| crystal | case | method | remark | result |
|---|---|---|---|---|
| the aqueous cleavage of the Hf-O bond of Hf(OSiH3)2(OH)-OSiH3 (a cluster model of a silicate of Hf) by water | 3 further explicit waters, in pure water, hydrolysis | LC-ωPBE-D3(BJ)/SMD//B3LYP-D4 | this method missed its lab check; the change with temperature is unreliable; the metal has fewer neighbors than in many solids, so may react far more easily than its film; the metal may hold too few waters; ωB97M-V's barriers on metals are below measured ones; forms with a further bridge, which can be much lower, were left out | base-10 logarithm of the per-bond Eyring rate (s⁻¹) in neat water at 80 °C 4.4; base-10 logarithm of the per-bond Eyring rate (s⁻¹) in neat water at 160 °C 5.8 |
| a-InZnO (In:Zn = 1:2) | O atom (bonded to 1 In and 3 Zn; 3.42 Å from the defect) at interstitial H (charge -1; as a hydroxyl; nearest metals Zn at 2.2 Å, Zn at 2.4 Å, Zn at 2.5 Å, Zn at 2.5 Å and Zn at 2.6 Å) | r2SCAN | such values missed their lab check; a learned potential made the glass; it may ionize in a larger cell; metals trap two of the electrons, and in HSE06 such forms are almost never as stable as charge +1; includes a lasting rearrangement of the glass | nuclear quadrupole coupling constant C_Q of ¹⁷O -2.37 MHz; quadrupolar asymmetry parameter η_Q 0.67 |